[HLE17] K2Sb2TeSe3 (space group P1), on the lattice of Rb2Sb2TeSe3: calculated E_gap = 1.9 eV
[DFT (PBEsol)] Hf2CTe (space group P6_3/mmc, no. 194): calculated E_gap = 0.0 eV
[MS2] In3BP3As (space group P3m1, no. 156): calculated E_gap = 0.0 eV
[DFT-LDA] HfZr2S3Te3 (space group Cm, no. 8): calculated E_gap = 0.0 eV
[HSE06 hybrid DFT] Nb2VSe4Te2 (space group P3m1, no. 156): calculated E_gap = 0.0 eV
[HSE06 hybrid DFT] YPtMn (space group Pmma, no. 51), in the unit cell of YNiMn: calculated E_gap = 0.0 eV
[GW (G₀W₀@r2SCAN)] Y3TaO7 (space group Cmcm, no. 63), shear strain of +4.5% between the [001] and [100] directions: calculated E_gap = 5.4 eV
[HSE06+D3(BJ)] C24H18N6 (space group P-1, no. 2), under 1 GPa pressure: calculated E_gap = 0.5 eV
[r2SCAN meta-GGA] CsIBr6 (space group R-3, no. 148): calculated E_gap = 1.9 eV
[HSE06 hybrid DFT] Ba3SnTe4 (space group Pmm2): calculated E_gap = 1.5 eV
[DFT-LDA] TaCoIrNi (space group Pmmm, no. 47): calculated E_gap = 0.0 eV
[HSE06 hybrid DFT] Ta3V3N10 (space group Amm2, no. 38): calculated E_gap = 1.4 eV
[rVV10] Ti2ReS3Se3 (space group Cm, no. 8): calculated E_gap = 0.0 eV
[r2SCAN0] tetragonal HfO2, shear strain of +4.5% between the [001] and [110] directions: calculated E_gap = 7.6 eV [measured: unstrained HfO2 (phase not stated): band gap 5.68 eV (approximate value)]
[EV93] Y4BiTe3 (space group P2/c, no. 13): calculated E_gap = 0.0 eV
[DFT-LDA] TiRuAl (space group Amm2, no. 38): calculated E_gap = 0.0 eV
[DFT (PBEsol)] CoNiCu3 (space group Fmm2, no. 42), ordered, space group Fmm2: calculated E_gap = 0.0 eV
[TM] MgPb2SSe2 (space group Cmc2_1, no. 36): calculated E_gap = 1.1 eV
[evGW0@r2SCAN] Bi3SbSe2Te4 (space group Pm, no. 6), -2% (010) biaxial strain: calculated E_gap = 0.3 eV
[HSE06 hybrid DFT] Ga2CS (space group I-42d, no. 122): calculated E_gap = 2.5 eV
[M06-SX] Ba4SnF10 (space group I4/m): calculated E_gap = 6.2 eV
[HSE06 hybrid DFT] Hf3Co (space group Cmcm, no. 63): calculated E_gap = 0.0 eV
[SG4] Li10Zn4O9 (space group P4_2/nmc, no. 137), +0.5% (001) biaxial strain: calculated E_gap = 2.4 eV
[DFT (PBEsol)] rock-salt GaN (space group Fm-3m), +1.5% biaxial strain in the (110) plane, other dimensions held: calculated E_gap = 0.3 eV [measured: unstrained GaN (P63mc): band gap 3.42 eV (direct)]